First-principles data

Within DFT-r2SCAN, Ba2AlNpS6 (Fm-3m) is found to have a magnetisation of 0.095 T and a spin polarisation at Fermi level of 100 %.